{"compound": "2H-MoS2", "system": "V_S–V_Mo center, 2H polytype, at the measured lattice, charge 0, atom: S with 2 Mo at 2.35 to 2.36 Å, 2.5 Å from the defect", "method": "r2SCAN ΔSCF", "remark": "such values missed their lab check, which had only other elements", "S 2p core-level binding energy shift from the defect-free crystal [eV]": -1.11, "S 2p BE shift due to initial-state effects, relative to the perfect lattice [eV]": -0.79, "screening contribution to the S 2p binding-energy shift with respect to the pristine crystal [eV]": -0.32}
{"compound": "monoclinic Ga2O3", "system": "S_O–F_O center, charge +1, on the O site with 3 Ga at 1.84 to 1.94 Å, atom: S with 3 Ga at 2.18 to 2.31 Å, 1 F at 2.80 Å and 1 O at 2.82 Å, part of the defect", "method": "HSE06 ΔSCF on r2SCAN geometries", "remark": "such values missed their lab check, which had only other elements", "S 2p core-level binding energy shift relative to substitutional S on the O site in charge state 0 [eV]": 0.37}
{"compound": "monoclinic HfO2", "space_group": "P21/c", "system": "S on O's site, charge +2, on the O site with 3 Hf at 2.04 to 2.14 Å, atom: S with 1 O at 1.72 Å and 5 Hf at 2.49 to 3.33 Å, part of the defect", "method": "PBEsol ΔSCF on r2SCAN geometries", "remark": "such values missed their lab check, which had only other elements", "S 2p core-level binding energy shift relative to substitutional S on the O site in charge state 0 [eV]": 2.95}
{"compound": "2H-WS2", "space_group": "P63/mmc", "system": "vacancy of S, 2H polytype, at the measured lattice, charge 0, atom: S with 3 W at 2.37 Å, 3.2 Å from the defect", "method": "r2SCAN ΔSCF", "remark": "such values missed their lab check, which had only other elements", "S 2p core-level binding energy shift from the defect-free crystal [eV]": -0.08, "S 2p BE shift due to initial-state effects, relative to the perfect lattice [eV]": -0.11, "screening contribution to the S 2p binding-energy shift with respect to the pristine crystal [eV]": 0.03}
{"compound": "α-quartz SiO2", "space_group": "P3221", "system": "P on Si's site next to S on O's site, charge +1, atom: S with 1 P at 2.00 Å and 1 Si at 2.13 Å, part of the defect", "method": "r2SCAN ΔSCF", "remark": "such values missed their lab check, which had only other elements", "S 2p core-level binding energy shift relative to substitutional S on the O site in charge state 0 [eV]": 1.98, "initial-state contribution to the S 2p core-level shift relative to substitutional S on the O site in charge state 0 [eV]": 2.01, "core-hole screening contribution to the S 2p binding-energy shift with respect to substitutional S_O with charge 0 [eV]": -0.03}
{"compound": "diamond cubic Si", "space_group": "Fd-3m", "system": "S on Si's site next to Se on Si's site, charge 0, atom: S with 3 Si at 2.30 Å, part of the defect", "method": "r2SCAN ΔSCF", "remark": "such values missed their lab check, which had only other elements; one k-point can split like atoms by about 0.3 eV; less sure, as charge may have moved towards the hole", "S 2p core-level binding energy shift relative to substitutional S on the Si site in charge state 0 [eV]": -0.54, "core-hole screening contribution to the S 2p binding-energy shift with respect to substitutional S_Si with charge 0 [eV]": 0.20}
{"compound": "wurtzite ZnO", "space_group": "P63mc", "system": "V_O–S_O center, charge 0, atom: S with 4 Zn at 2.24 to 2.27 Å, part of the defect", "method": "PBEsol ΔSCF on r2SCAN geometries", "remark": "such values missed their lab check, which had only other elements", "S 2p core-level binding energy shift relative to substitutional S on the O site in charge state 0 [eV]": 0.00}
{"compound": "wurtzite AlN", "space_group": "P63mc", "system": "S on N's site next to interstitial N, charge 0, atom: S with 1 N at 1.67 Å and 4 Al at 2.13 to 2.65 Å, part of the defect", "method": "PBEsol ΔSCF on r2SCAN geometries", "remark": "such values missed their lab check, which had only other elements", "S 2p core-level binding energy shift relative to substitutional S on the N site in charge state +1 [eV]": -0.56}
{"compound": "wurtzite GaN", "space_group": "P63mc", "system": "S on N's site next to interstitial F, charge 0, atom: S with 4 Ga at 2.17 to 2.33 Å and 1 F at 2.34 Å, part of the defect", "method": "HSE06 ΔSCF on r2SCAN geometries", "remark": "such values missed their lab check, which had only other elements", "S 2p core-level binding energy shift relative to substitutional S on the N site in charge state +1 [eV]": -0.71}